Calculated properties

We ran DFT-LDA on TiS [P63/mmc] (remark: without LO-TO splitting) and found that its highest optical phonon frequency at Γ is 372 cm-1. When KLiCdSe2 [P3m1, No. 156] (cell parameters taken from KLiCdS2) is calculated with LAK, the theoretical lowest direct band-gap energy E_dir is 2.351 eV. When YZnGa [P63mc, No. 186] (pressurized to 8 GPa) is calculated with r2SCAN meta-GGA (remark: without LO-TO splitting), the highest optical phonon frequency at Γ is 243 cm-1. We ran PET-OMat-S (machine-learned potential) on Pt3Au6ZnHg2 [Cmm2] (+1% biaxial strain in the (100) plane) and found that its average volume per atom is 17.7 Å^3/atom. We ran GGA-PBEsol on Mg2RuGa3 [R-3m, No. 166] (remark: without LO-TO splitting) and found that its highest optical phonon frequency at Γ is 316 cm-1. We ran SevenNet-0 (machine-learned potential) on TaTi3CN3 [P-6m2, No. 187] and found that its ΔEf is -1.26 eV per atom. When Cu2CdSiSeTe3 [Cm, No. 8] (-3% [100] uniaxial strain, lateral dimensions fixed) is calculated with HISS, the theoretical bandgap energy is 1.78 eV. When Na2CaCl4 [C2/m, No. 12] is calculated with r²SCAN+D3(BJ) (remark: doubtful), the hole effective mass (harmonic mean over directions) is 3.272 m_0. When RbKAuBi [P21/m, No. 11] is calculated with DD-RSH-CAM, the theoretical bandgap energy is 1.56 eV. When MnCoPtNi [P-1] is calculated with MACE-MPA-0 (machine-learned potential), the average volume per atom is 12.9 Å^3/atom. When WVSe3Te [P3m1, No. 156] is calculated with LDA+SOC, the magnetic moment is 0.12 μB/atom. We ran DFT-LDA on RuAuZn2 [Fm-3m, No. 225] (cell parameters taken from RuCuZn2) and found that its DOS near EF (about ±0.2 eV) is 0.314 states/eV per atom and its average vF is 6.327 10⁵ m/s.